Q: What does hybrid DFT (HSE06) give for Yb₄As₂O in I4/mmm?
A: The computed band gap is 0.41 eV.

Q: What does r²SCAN+rVV10 give for RbCdIn₂Cl₅ in I4/mcm?
A: The computed band gap is 1.93 eV.